DFT results

At the DFT-r2SCAN level, N on the O site neighboring In on the Sn site (N_{O}–In_{Sn}) in alpha-tin monoxide (P4/nmm) (charge 0, Cs symmetry, local vibrational mode: the 2nd highest of 2) (remark: its lab check passed, but had no case like this) shows a harmonic wavenumber of 573 cm-1 and a harmonic wavenumber (¹⁵N in place of ¹⁴N at the defect's N) of 560 cm-1. According to LAK on r²SCAN geometries, a Ga atom (bonded to 5 O; 2.61 Å from the defect) at an O vacancy (charge +2; the missing O was bonded to 3 In and 1 Ga; nearest metals In at 2.1 Å, In at 2.2 Å, In at 2.6 Å, Ga at 2.6 Å and In at 3.6 Å) in amorphous indium gallium oxide with an atomic In:Ga ratio of 3:1 (remark: such values missed their lab check; a learned potential made the glass) has a quadrupole coupling C_Q of ⁷¹Ga of -17.9 MHz. According to r²SCAN+rVV10, MoO2Cl2 on the clean diamond(100)-(2×1) surface with symmetric dimers (associative (non-dissociative) adsorption at 0.99 nm⁻²) (remark: partly dissociated, with a bond stretched by over 18%) has a deformation energy of the surface of 1.75 eV, a deformation energy of the adsorbate of 5.78 eV, an interaction energy of the deformed adsorbate and surface of -10.46 eV, a nonlocal dispersion term of the adsorption energy of -0.58 eV, a zero-point energy change on adsorption of 0.06 eV and a highest harmonic wavenumber of the adsorbate of 1080 cm-1. At the DFT-r2SCAN level, Ni on the Zn site (Ni_{Zn}) in zinc-blende ZnS (total spin moment of 2 μB in the 0 charge state and 1 μB in the -1 charge state) (remark: such energies were too low in their lab check) shows a vertical emission energy if radiative (electron capture at charge 0) of 0.61 eV, a vertical photoionization energy (electron release from charge -1) of 1.10 eV, a vertical emission energy if radiative (hole capture at charge -1) of 1.61 eV and a vertical photoionization energy (hole release from charge 0) of 2.10 eV. At the HSE06-D3(BJ)//r²SCAN+rVV10 level, the reaction O-H* + SiCl4 → O-SiCl3* + HCl (first ligand exchange) on hydroxylated β-Ga2O3(010), with 5.8 terminal OH and 5.8 bridging OH per nm² (1.37 nm² cell) (remark: r2SCAN+rVV10 missed its lab check on barriers; a higher saddle may lie on the way; other bonds change too) shows an activation barrier (from the adsorbed state) of 0.91 eV and an overall barrier (largest rise from any state to a later one, desorption included) of 0.91 eV. At the HSE06-D3(BJ)//r²SCAN+rVV10 level, the reaction OH* + aniline → NHPh* + H2O (surface group's replacement) on hydroxyl-terminated hexagonal La2O3(0001) with a surface OH density of 10.0 nm⁻² (cell cross-section 1.20 nm² parallel to the surface) (remark: not checked against measurements; a more strongly bound state lies off this path) shows an adsorption energy before reaction (negative if bound) of -1.04 eV. At the PW6B95-D3(BJ)//ωB97X-D3(BJ) level, the gas-phase ligand exchange WOF4 + CH3C(O)OH → WO(CH3C(O)O)F3 + HF (remark: the same calculation in ωB97M-V missed its lab check on transition metals' reaction enthalpies) shows a reaction enthalpy at 298 K of 2.0 kJ/mol. According to rev-vdW-DF2, the elementary step cyclo[CH(O)CHCHCHCH]* → cyclo[CCHCH(O)CHCH]* + H* on the Ir(100) surface (remark: this method missed its lab check) has an activation barrier from the adsorbed reactant of 0.88 eV. According to HSE06 + transition-state theory with r²SCAN prefactors, interstitial H in a-InGaZnO4 at a reduced density of 4.75 g/cm³ (model 6 (168 atoms/cell)) (remark: a learned potential made the glass; the activation energy is too high, to judge by measurements) has a log10 of the defect's diffusivity in cm²/s (charge +1, at 100 °C) of -20.1, a log10 of the defect's diffusivity in cm²/s (charge +1, at 200 °C) of -16.3 and a log10 of the defect's diffusivity in cm²/s (charge +1, at 300 °C) of -13.7. At the r²SCAN with semicore states level, an O atom (bonded to 2 Ga and 1 Zn at 1.87 to 1.96 Å) in amorphous gallium zinc oxide with an atomic Ga:Zn ratio of 5:1 (melt-quench model no. 8, without defects) (remark: such values missed their lab check; a learned potential made the glass) shows a quadrupole coupling C_Q of ¹⁷O of 5.93 MHz. At the DFT-r2SCAN level, Li-Ta codoped zincblende AlN with 12.5% and 12.5% of the cations replaced, respectively (σ = 0, single SQS configuration, Al36Li6Ta6N48) (remark: not checked against measurements) shows a lattice constant a of 4.450 Å. At the RPBE//rev-vdW-DF2 level, the reaction Me-amd* → CH3NC(CH3)NCH2* + H* on Ru(10-15) precovered with 23.6 B per nm² (1.35 nm² cell, Me-amd: N,N'-dimethylacetamidinate) (remark: the barrier may be far too high, as the path may not begin at the reactant's lowest pose; the surface itself rearranges; the search may have missed a lower arrangement of the layer; the barrier may be too low, as DFT didn't follow the whole path) shows an energy of the transition state less that on the clean surface, both relative to the gas of -0.31 eV.